Computed values

| Crystal | Symmetry | Case | Theory | Valence angle ∠(N–H–Zn) [°] |
|---|---|---|---|---|
| wurtzite GaN | P63mc, no. 186 | substitutional Zn on the Ga site paired with H at an interstitial site, charge 0, C3v symmetry, atom: the defect's H, with 1 N and 1 Zn as neighbours | r2SCAN meta-GGA | 180 |